F9Rb3SrZn2 in P-3m1, no. 164 was studied in r²SCAN+SOC, where its SOC-induced valence-band spin splitting equals 0.00 meV, its valence-band spin-splitting coefficient α equals 0.00 eV Å, its spin-orbit-induced spin splitting in the conduction band equals 0.00 meV and its conduction-band spin-splitting coefficient α equals 0.00 eV Å.
Within r²SCAN+SOC, Na2Po2Zn in Ibam, no. 72 is found to have a SOC-induced valence-band spin splitting of 0.00 meV, a valence-band spin-splitting coefficient α of 0.00 eV Å, a spin-orbit-induced spin splitting in the conduction band of 0.00 meV and a conduction-band spin-splitting coefficient α of 0.00 eV Å.
Within r²SCAN+SOC, CaP2SrZn in Cmc21, no. 36 is found to have a SOC-induced valence-band spin splitting of 0.00 meV, a valence-band spin-splitting coefficient α of 0.16 eV Å and a spin-orbit-induced spin splitting in the conduction band of 0.00 meV.
Within r²SCAN+SOC, CaCl6Hg2 in P-1, no. 2 is found to have a SOC-induced valence-band spin splitting of 0.00 meV, a valence-band spin-splitting coefficient α of 0.00 eV Å, a spin-orbit-induced spin splitting in the conduction band of 0.00 meV and a conduction-band spin-splitting coefficient α of 0.00 eV Å.
Within r²SCAN+SOC, KHSO5·H2O in C2/c, no. 15 is found to have a SOC-induced valence-band spin splitting of 0.00 meV, a valence-band spin-splitting coefficient α of 0.00 eV Å, a spin-orbit-induced spin splitting in the conduction band of 0.00 meV and a conduction-band spin-splitting coefficient α of 0.00 eV Å.
Within r²SCAN+SOC, CdCsH5Rb2 in I4/mcm, no. 140 is found to have a SOC-induced valence-band spin splitting of 0.00 meV, a valence-band spin-splitting coefficient α of 0.00 eV Å, a spin-orbit-induced spin splitting in the conduction band of 0.00 meV and a conduction-band spin-splitting coefficient α of 0.00 eV Å.
CdCl4Li2 in Imma, no. 74 was studied in r²SCAN+SOC, where its SOC-induced valence-band spin splitting equals 0.00 meV, its valence-band spin-splitting coefficient α equals 0.00 eV Å, its spin-orbit-induced spin splitting in the conduction band equals 0.00 meV and its conduction-band spin-splitting coefficient α equals 0.00 eV Å.
Ag2CeF9Rb3 in P-3m1, no. 164 was studied in r²SCAN+SOC, where its SOC-induced valence-band spin splitting equals 0.00 meV, its valence-band spin-splitting coefficient α equals 0.00 eV Å, its spin-orbit-induced spin splitting in the conduction band equals 0.00 meV and its conduction-band spin-splitting coefficient α equals 0.00 eV Å.
C4H6N2OS in P212121, no. 19 was studied in r²SCAN+SOC, where its SOC-induced valence-band spin splitting equals 1 meV and its spin-orbit-induced spin splitting in the conduction band equals 0.00 meV.
Within r²SCAN+SOC, Ba2Sb3 in P21/c is found to have a SOC-induced valence-band spin splitting of 0.00 meV, a valence-band spin-splitting coefficient α of 0.00 eV Å, a spin-orbit-induced spin splitting in the conduction band of 0.00 meV and a conduction-band spin-splitting coefficient α of 0.00 eV Å.
Within r²SCAN+SOC, Ga3In2La3O12 in Ia-3d, no. 230 is found to have a SOC-induced valence-band spin splitting of 0.00 meV, a valence-band spin-splitting coefficient α of 0.00 eV Å, a spin-orbit-induced spin splitting in the conduction band of 0.00 meV and a conduction-band spin-splitting coefficient α of 0.00 eV Å.
Within r²SCAN+SOC, Br2F2HgK2 in I4/mmm, no. 139 is found to have a SOC-induced valence-band spin splitting of 0.00 meV, a valence-band spin-splitting coefficient α of 0.00 eV Å, a spin-orbit-induced spin splitting in the conduction band of 0.00 meV and a conduction-band spin-splitting coefficient α of 0.00 eV Å.
Cs2Cd3SiAs4 in C222 was studied in r²SCAN+SOC, where its SOC-induced valence-band spin splitting equals 13 meV, its spin-orbit-induced spin splitting in the conduction band equals 0.00 meV and its conduction-band spin-splitting coefficient α equals 0.08 eV Å.
C9H15ClN2O3 in P21, no. 4 was studied in r²SCAN+SOC, where its SOC-induced valence-band spin splitting equals 0.00 meV and its spin-orbit-induced spin splitting in the conduction band equals 0.00 meV.
FrK2Ag3P2 in R-3m was studied in r²SCAN+SOC, where its SOC-induced valence-band spin splitting equals 0.00 meV, its valence-band spin-splitting coefficient α equals 0.00 eV Å, its spin-orbit-induced spin splitting in the conduction band equals 0.00 meV and its conduction-band spin-splitting coefficient α equals 0.00 eV Å.
C2H4N4O3S in P21/c, no. 14 was studied in r²SCAN+SOC, where its SOC-induced valence-band spin splitting equals 0.00 meV, its valence-band spin-splitting coefficient α equals 0.00 eV Å, its spin-orbit-induced spin splitting in the conduction band equals 0.00 meV and its conduction-band spin-splitting coefficient α equals 0.00 eV Å.